monoclinic V16Zn6GdNaO48 (C2) by r2SCAN meta-GGA → average volume per atom 11.3 Å³ per atom
triclinic Mg7PbAg16Ge8Se32 (P1) by HSEsol → average volume per atom 25.4 Å³ per atom